DFT results

- reaction [VO(O₂)(OH)₂]⁻(aq) ⇌ [VO₂(O₂)(OH)]²⁻(aq) + H⁺(aq), ligand, in any protonation state: peroxide: ωB97M-V/SMD//B3LYP-D4 with 12 explicit outer waters (remark: this method missed its lab check; the method's mean absolute error on like measurements is 1.6 log units) pKa (25 °C) 6.2, standard reaction Gibbs energy at 25 °C 35.2 kJ mol⁻¹
- Ge substituting for one Ni atom 1.7 Å beneath the (100) surface of ferromagnetic Ni: rev-vdW-DF2 (remark: this method missed its lab check on pure metals) formation energy of substitutional Ge on the Ni site, referenced to solid Ge and ferromagnetic solid Ni -0.80 eV, E_seg (vs. equivalent site 5.2 Å deep, negative when this site is preferred) 0.09 eV
- bond scission of adsorbed SiH₂OH that gives SiHOH* and H* on molybdenum (110): non-spin-polarized r2SCAN+rVV10//rev-vdW-DF2 (remark: the same calculation in rev-vdW-DF2 missed its lab check; these minima needn't be the lowest) intrinsic forward barrier from the minimum immediately before the transition state 0.087 eV, reverse activation barrier from the local minimum immediately after the transition state 0.371 eV
- WS₂ (2H, freestanding monolayer, 4% biaxial tension) with N in place of one S atom: rev-vdW-DF2 (remark: not checked against measurements) neutral-defect formation energy versus N₂(g) and α-S 1.81 eV
- the product complex of the gas-phase silylation Mo(N(CH3)2)4 + SiH4 → Mo(N(CH3)2)3(SiH3) + HN(CH3)2, singlet: ωB97X-D3(BJ) relative entropy at 298 K and 1 bar (vs. separated reactants) -145.2 J/(mol K), net charge of the first reactant fragment from Hirshfeld population analysis 0.15 e
- Si nitride Si-N bond cleavage by HF + H₃O⁺ (Si(NHSiH₃)₂F-NHSiH₃ cluster, water as solvent), associative route in 1 M pre-associated etchant with 3 extra explicit solvent waters: ωB97M-V/SMD//B3LYP-D4 (remark: this method missed its lab check; in ωB97M-V/SMD it lies below a neighboring minimum, so is no barrier from that side) relative Gibbs energy of TS4 (hydrogen transfer, 25 °C, separated reactants taken as zero) -44.8 kJ mol⁻¹
- N on O's site in amorphous In-Ga-Zn oxide (In:Ga:Zn = 1:1:2), at an O site originally bonded to Zn at 1.96 Å, Zn at 1.97 Å, Zn at 2.12 Å, In at 2.17 Å, Fermi level at the conduction band minimum, against ½N2 and ½O2: HSE06 (relaxed in HSE06) (remark: a learned potential made the glass; not checked against measurements, and a related check on crystals missed; one site in one model) formation energy at charge +1 6.21 eV, formation energy at charge 0 4.54 eV, formation energy at charge -1 3.74 eV
- tetragonal GeO₂, N hopping between interstitial positions, path: the lowest for long-range travel, charge +1: DFT (PBEsol) (remark: not checked against measurements) diffusion barrier 0.92 eV, pressure derivative of the migration barrier, dE_m/dP 0.2 Å³, slope of migration energy vs. tensile biaxial strain in the (001) plane -44 meV/%, smallest signed change in migration barrier per unit tensile strain over all orientations, uniaxial stress along [100] -48 meV/%, highest change in migration barrier per unit tensile strain over all orientations, uniaxial stress along [100] 26 meV/%
- gaseous VI3⁺, cation of: vanadium triiodide: ωB97M-V//ωB97X-D3(BJ) ground state multiplicity M 2
- In-Ga-Zn oxide (amorphous, 5:1:6 metal atomic ratio), O atom (bonded to 1 In and 3 Zn; 2.60 Å from the defect) at an O vacancy holding one H (charge +1; as H on metal; the missing O was bonded to 1 In and 3 Zn; nearest metals Zn at 1.8 Å, In at 2.1 Å, Zn at 2.4 Å, Zn at 2.4 Å and In at 3.6 Å): LAK on r2SCAN geometries (remark: such values missed their lab check; a learned potential made the glass) nuclear quadrupole coupling constant C_Q of ¹⁷O 3.72 MHz
- gaseous RhOF2, name: difluorooxorhodium: CCSD(T)//ωB97X-D3(BJ) (remark: not checked against measurements; spin-contaminated) VDE (anion) 3.90 eV
- CHCHCHCCH on Si-terminated NbSi₂(101̄2): rev-vdW-DF2 (remark: this method missed its lab check) formation energy ΔE_f with respect to gaseous CH₄ and H₂ 4.78 eV
- 180° domain wall on the (100) plane in tetragonal PbTiO₃, with a and b clamped to SrTiO3: HSE06 on r2SCAN+rVV10 geometries (remark: not checked against measurements; may not be converged with the cell's length) domain-wall migration barrier per unit area 104.1 mJ/m²
- N_O defect in a-In-Zn-O (In/Zn = 1/3), O site, d(O–Zn) = 1.95, 1.99, 2.04 Å and d(O–In) = 2.08 Å in the defect-free cell: DFT (r2SCAN) (remark: a learned potential made the glass; not checked against measurements, and a related check on crystals missed; the RPA puts such levels lower in energy; one site in one model; may include the glass's own relaxation) (1−/1+) CTL below the CBM 0.36 eV
- gaseous PCl2(NHMe)⁻, doublet, in loosely held pieces, anion of: dichloro(methylamino)phosphine: ωB97X-D3(BJ) zero-point energy 1.539 eV
- wurtzite GaN, Mo in an interstitial position (Moᵢ), total magnetic moment 0 μB for q = +4 and 1 μB for q = +3, metastable configuration at q = +3: DD-r2SCAN (remark: a lower electronic state was found; such values missed their lab check) photon energy of vertical emission on electron capture at charge +4, if radiative 1.49 eV, E_opt (vertical), hole photoionization to the valence band from charge +4 2.20 eV
- amorphous Si3N4 with 4.3 NH2 and 4.3 NH per nm², C atom (bonded to 2 H and 2 C; one of 2 alike) of intact adsorbed butanal, coverage 0.86 per nm²: HSE06 ΔSCF on r2SCAN+rVV10 geometries (remark: its lab check passed, but had no case like this; one small patch, and a learned potential made the glass; the surface is metastable, as it has a lower form; at best metastable, as a reacted form is lower) C 1s core-electron binding energy (CEBE) from the adsorbate-free substrate's vacuum level on a scale anchored to one measured line 289.57 eV
- H transfer from EtCp* to the Co(0001) surface to form cyclo[C(CHCH₃)CHCHCHCH]* and H*: RPBE//rev-vdW-DF2 intrinsic activation energy of the surface step, from the adsorbed reactant 0.73 eV
- reaction Ru(cymene)(tmm)(g) + 4 CH3CH(CH3)OH(g) → Ru(s) + 4 CH3C(CH3)O(g) + 7 C2H4(g), cymene: p-cymene, tmm: trimethylenemethane: r2SCAN+rVV10//rev-vdW-DF2 (remark: this method missed its lab check, putting depositions too far uphill) ΔE_rxn (electronic) 5.67 eV, Gibbs reaction energy at 200 °C, all gases at 1 bar each -0.15 eV, Gibbs reaction energy at 300 °C, all gases at 1 bar each -1.22 eV, Gibbs reaction energy at 400 °C, all gases at 1 bar each -2.27 eV
- vacant O site near the boundary between non-crystalline Al₂O₃ and non-crystalline InGaZnO₄, site in the amorphous Al₂O₃ film, 3.2 Å off interface 1, CN = 4 (Al): HISS (remark: one site in one model; one charge is only metastable; the same calculation in HSE06 missed its lab check) defect level (+1/0) above E_V of a-InGaZnO₄ 4.11 eV
- gas-phase dissociative ionization e⁻ + SiF(NMe2)2 → Si(NMe2)2 + F⁺ + 2 e⁻: r2SCAN-D4//ωB97X-D3(BJ) (remark: not checked against measurements) thermodynamic threshold energy at 0 K 22.41 eV
- wurtzite GaN with Sc on 41.7% of the cation sites, with the dopants filling whole columns along c, stress-free, Ga28Sc20N48 cell, single domain: DFT (PBEsol) (remark: the same calculation in r2SCAN+rVV10 missed its lab check) piezoelectric coefficient d33 17.3 pm/V, piezoelectric coefficient d31 -6.6 pm/V, piezoelectric coefficient d15 -3.3 pm/V, d33,f piezo coefficient of a clamped thin film (c-axis direction) 9.47 pm/V
- surface reaction TaBr₅* + AlCl₃* ⟶ AlBrCl₃* + TaBr₄* on the Al-terminated Al₃Ta(110) slab: rev-vdW-DF2 (remark: this method puts whole depositions too far uphill) Δ_rE for separately adsorbed species -0.95 eV
- amorphous In-Ga-Zn oxide (In:Ga:Zn = 3:1:2), O atom (bonded to 4 In at 2.12 to 2.36 Å), defect-free, quenched sample 3: HSE06 on r2SCAN geometries (remark: such values missed their lab check; a learned potential made the glass) nuclear quadrupole coupling constant C_Q of ¹⁷O 3.12 MHz
- a-HfO₂ (6.7 OH/nm²), trimethylamine adsorbed, supercell area of 1.19 nm²: rev-vdW-DF2//r2SCAN+rVV10 (remark: not checked against measurements; one patch of a glass that a learned potential made) molecular ΔE_ads (negative for binding) -0.99 eV
- α-AlF₃ (No. 167), C in an interstitial position (Cᵢ): DFT (r2SCAN) (remark: the guest may have taken a host atom's site) net atomic charge of C from Bader analysis, defect charge state +4 2.63 e
- 4H-SiC(0001), with one OH on each top Si atom, cell's unreacted O-H bonds (9, held in place) around the step O-H* + SiMe3(NMe2) → O-SiMe3* + HNMe2, 1.0 nm² cell: PBEsol Born charges (remark: not checked against measurements; an idealized termination; rough, from few k-points) integrated molar absorption coefficient summed over their IR stretching bands (before the step, field normal to the surface) 57 km/mol
- Cu (No. 225), S at a vacancy trap site, sulfur with 12 Cu in its first coordination shell: DFT (r2SCAN) d_min(S-Cu) 2.56 angstrom, off-centre distance of sulfur from the closest ideal copper site (vacated) 0.00 angstrom
- CH₂NH on Al-terminated RuAl(100): r2SCAN+rVV10//rev-vdW-DF2 (remark: the same calculation in rev-vdW-DF2 missed its lab check on binding energies) ΔG_ads (harmonic approximation, 200 °C, 10 Pa) -0.38 eV, ΔG_ads (harmonic approximation, 300 °C, 10 Pa) -0.11 eV, ΔG_ads (harmonic approximation, 400 °C, 10 Pa) 0.16 eV
- isolated neutral He–Rb diatomic system, lowest electronic state found, relative to the separated-atom limit: scalar-relativistic LDA (remark: not checked against measurements) interatomic potential at 2.2 Å 0.350 eV, interatomic potential at 2.4 Å 0.190 eV, interatomic potential at 2.6 Å 0.115 eV, interatomic potential at 2.8 Å 0.077 eV, interatomic potential at 3 Å 0.054 eV, interatomic potential at 3.25 Å 0.035 eV
- Pt (No. 225), unsupported nanowire of diameter 1.25 nm with its axis along [100], made, 32 atoms per unit cell: DFT (PBEsol) average bond length change upon relaxation from the ideal cut -1.3 %, maximum wire width measured from nucleus to nucleus 11.0 angstrom
- initially bare bixbyite In2O3(111), after adsorbing 1.7 HBr per nm², reaction HBr(g) → HBr(surface, split or whole), 1.78 nm² cell: r2SCAN+rVV10 (remark: not checked against measurements) mean energy change of the reaction on going from zero to this coverage -2.91 eV, mean differential reaction energy over the coverage step from 0.6 per nm² to this coverage -2.83 eV